Relaxed structures from a DFT study of SiF4 adsorbed on a free monolayer of MoS2, with one top S in 16 missing

They can include metastable forms and reference structures, such as a clean host or a free molecule. Learned potentials proposed many of the starting structures, and made any amorphous part.

A slab (F4Mo16S31Si), relaxed in r2SCAN+rVV10 with the first atom held:
52
Lattice="12.6927 0 0 -6.3464 10.9922 0 0 0 20" pbc="T T F"
S 1.587 0.916 5.052
S 7.895 6.423 5.049
S 3.164 9.2 5.05
S 6.331 9.178 4.996
S 4.748 0.936 5.102
S 7.913 0.936 5.101
S 11.075 0.916 5.051
S -0.015 3.679 5.077
S 3.167 3.675 5.091
S 6.331 3.676 5.101
S 9.495 3.675 5.091
S -1.603 6.43 5.075
S 1.573 6.43 5.076
S 4.767 6.423 5.051
S -3.195 9.201 5.051
S -0.016 9.189 5.09
Mo -0.015 1.817 6.607
Mo 3.152 1.838 6.646
Mo 9.51 1.838 6.645
Mo -1.607 4.595 6.633
Mo 1.576 4.595 6.634
Mo 4.751 4.606 6.644
Mo 7.911 4.607 6.644
Mo -3.215 7.361 6.605
Mo -0.015 7.351 6.633
Mo 3.184 7.362 6.605
Mo 6.332 7.402 6.564
Mo -4.824 10.065 6.567
Mo -1.614 10.094 6.645
Mo 1.583 10.095 6.643
Mo 4.793 10.065 6.566
Mo 6.331 1.849 6.661
S 1.524 0.858 8.162
S 4.733 0.926 8.21
S 7.929 0.927 8.209
S 11.138 0.859 8.162
S -0.015 3.659 8.173
S 3.154 3.683 8.198
S 6.332 3.695 8.21
S 9.508 3.684 8.197
S -1.622 6.441 8.172
S 1.591 6.442 8.173
S 4.783 6.506 8.157
S 7.879 6.507 8.159
S -3.276 9.172 8.162
S -0.015 9.173 8.197
S 3.243 9.175 8.159
F 6.198 8.93 10.176
F 6.317 6.602 11.222
F 4.116 7.895 11.235
Si 5.668 8.016 11.328
F 6.052 8.656 12.697

A slab (F4Mo16S31Si), relaxed in r2SCAN+rVV10 with the first atom held:
52
Lattice="12.6927 0 0 -6.3464 10.9922 0 0 0 20" pbc="T T F"
S 1.587 0.916 5.052
S 4.769 6.426 5.05
S 6.33 9.179 5.002
S 4.747 0.937 5.1
S 7.913 0.937 5.1
S 11.074 0.916 5.051
S -0.017 3.678 5.073
S 3.168 3.675 5.088
S 6.331 3.678 5.1
S 9.493 3.676 5.089
S -1.606 6.432 5.074
S 1.573 6.432 5.073
S 7.894 6.426 5.051
S -3.197 9.201 5.052
S -0.017 9.192 5.087
S 3.165 9.202 5.05
Mo -0.016 1.819 6.606
Mo 3.152 1.84 6.644
Mo 9.509 1.839 6.644
Mo -1.607 4.596 6.63
Mo 1.575 4.593 6.629
Mo 4.75 4.609 6.643
Mo 7.91 4.608 6.644
Mo -3.216 7.362 6.607
Mo -0.018 7.353 6.629
Mo 3.187 7.363 6.604
Mo 6.331 7.401 6.569
Mo -4.824 10.067 6.57
Mo -1.615 10.096 6.643
Mo 1.582 10.095 6.643
Mo 4.791 10.066 6.569
Mo 6.33 1.85 6.66
S 1.524 0.864 8.162
S 4.733 0.928 8.208
S 7.928 0.927 8.208
S 11.136 0.863 8.162
S -0.016 3.66 8.17
S 3.152 3.686 8.197
S 6.33 3.695 8.208
S 9.508 3.685 8.196
S -1.62 6.441 8.171
S 1.589 6.441 8.158
S 4.783 6.506 8.161
S 7.878 6.506 8.162
S -3.273 9.174 8.162
S -0.016 9.174 8.195
S 3.241 9.173 8.162
F 1.343 4.938 11.098
F 2.931 6.945 11.12
F 0.399 7.316 11.123
Si 1.557 6.395 11.618
F 1.556 6.378 13.178

A slab (F4Mo16S31Si), relaxed in r2SCAN+rVV10 with the first atom held:
52
Lattice="12.6927 0 0 -6.3464 10.9922 0 0 0 20" pbc="T T F"
S 1.587 0.916 5.052
S 3.168 9.2 5.05
S 6.332 9.178 5.003
S 4.747 0.935 5.099
S 7.915 0.936 5.098
S 11.077 0.916 5.051
S -0.014 3.679 5.076
S 3.169 3.677 5.09
S 6.332 3.679 5.099
S 9.495 3.678 5.088
S -1.603 6.432 5.076
S 1.574 6.431 5.076
S 4.77 6.425 5.052
S 7.895 6.426 5.053
S -3.195 9.201 5.053
S -0.015 9.189 5.089
Mo -0.015 1.819 6.607
Mo 3.153 1.839 6.643
Mo 9.513 1.841 6.641
Mo -1.606 4.596 6.631
Mo 1.577 4.595 6.632
Mo 4.753 4.608 6.644
Mo 7.912 4.607 6.644
Mo -3.215 7.362 6.608
Mo -0.014 7.352 6.632
Mo 3.186 7.361 6.606
Mo 6.332 7.401 6.571
Mo -4.822 10.067 6.571
Mo -1.613 10.095 6.644
Mo 1.585 10.092 6.641
Mo 4.792 10.067 6.57
Mo 6.329 1.851 6.657
S 1.526 0.863 8.162
S 4.734 0.929 8.208
S 7.929 0.928 8.194
S 11.137 0.863 8.163
S -0.015 3.66 8.172
S 3.155 3.684 8.197
S 6.332 3.693 8.209
S 9.51 3.684 8.196
S -1.62 6.441 8.172
S 1.592 6.441 8.172
S 4.784 6.505 8.162
S 7.88 6.505 8.163
S -3.272 9.174 8.163
S -0.013 9.174 8.197
S 3.243 9.172 8.161
F 6.541 0.393 11.137
F 2.706 10.896 11.111
F 8.221 2.323 11.167
Si 7.941 0.863 11.643
F 7.951 0.83 13.203
